Calculations on the Au-Cu-Sn-Bi compound AuCuSnBi (P3m1) (biaxial ε$_∥$ = -2%, (11$\bar{2}$0) plane) with DFT (r2SCAN) yield a volume of 22 Å³ per atom.